tetragonal PbGe3 (space group P-4m2, tetragonal), -1% biaxial strain in the (110) plane
functional: BLYP
volume: 30.8 Å³/atom